Simulation summary

## CFN [Imm2, #44]
rev-vdW-DF2 results
me*: 0.80 m_e

## W3S2Se2Te2 [P3m1], at 1 GPa
HSE06+D3 results
me*: 0.53 m_e

## Br3F [Cmc21, #36], at 2 GPa
LDA results
me*: 0.56 m_e

## Sc3LaO6 [Imm2, #44]
mBJ results
remark: doubtful
me*: 6.36 m_e

## Li3SbS3 [R-3, #148], +2% biaxial strain in the (0001) plane
PBEsol results
me*: 0.82 m_e

## MgPbF4 [Cmcm, #63]
r2SCAN results
me*: 0.75 m_e

## θ-Al2O3 [C2/m, #12]
mBJ results
me*: 0.43 m_e

## TcRb3O4 [I-42m, #121], +1% uniaxial strain along [100]
HLE17 results
me*: 2.82 m_e

## high tridymite (SiO2), +1.2% shear strain between [1-100] and [0001]
HSE06 results
me*: 0.60 m_e
lab value: SiO2 (amorphous): electron mass = 0.5 m_e (film, tunnelling effective mass, thermally grown thin oxide, Fowler-Nordheim tunnelling)

## C14H14Cl2ZnN2O [P-1, #2], on the lattice of C14H14Cl2HgN2O
r2SCAN+D3(BJ) results
remark: doubtful
me*: 7.77 m_e

## AgAlSe2 [P3m1]
PBEsol results
me*: 0.09 m_e

## Li6PO5I [F-43m, #216], +3% biaxial strain in the (001) plane
r2SCAN results
me*: 0.54 m_e

## Lu2Si2O7 [C2/m], +3.38% shear strain between [001] and [010]
PBEsol results
me*: 0.46 m_e

## LuY3C3 [Cc, #9], on the lattice of LuSc3C3
HSE06 results
me*: 0.09 m_e

## C3H5AuClN [P21/m, #11]
r2SCAN+D4 results
me*: 2.42 m_e

## 2H-YCuO2 [P63/mmc], -1.5% biaxial strain in the (0001) plane
PBEsol results
remark: doubtful
me*: 0.71 m_e

## Pb5H10N2Te2 [C2/c, #15], at 6 GPa
r2SCAN+rVV10 results
remark: doubtful
me*: 0.46 m_e

## Zn2Hg3Mg2Te7 [R3m, #160]
WC results
me*: 0.04 m_e

## TiZrPb2O6 [P4/mmm, #123]
WC results
remark: doubtful
me*: 0.75 m_e

## ScPb2O3F [P4/nmm, #129]
PBEsol results
me*: 0.45 m_e

## C6H8B2O4 [P-1], +2.4% biaxial strain in the (010) plane
r2SCAN+D4 results
me*: 1.66 m_e

## Hg3BeS4 [P-43m, #215], at 1 GPa
HSE06 results
me*: 0.15 m_e

## S [C2/c, #15], -0.75% biaxial strain in the (100) plane
rev-vdW-DF2 results
me*: 0.66 m_e

## C10H9BrClNO2 [P21, #4], at 8 GPa
LDA results
me*: 1.97 m_e